{"formula": "tetragonal AgNb", "sg": "No. 123", "xc": "r²SCAN-L", "V/N [A^3/atom]": 17.6}